DFT results

Formula & Space group & Theory & Remark & Result \\
\hline
Hg3 S1 Se1 Te1 & P3m1, No. 156 & DFT (r2SCAN) & doubtful & formation enthalpy -0.18 eV per atom \\
BaSbPO$_{2}$ & No. 123 & MACE-MPA-0 (machine-learned potential) & without LO-TO splitting & top zone-centre optical mode 263 cm^-1 \\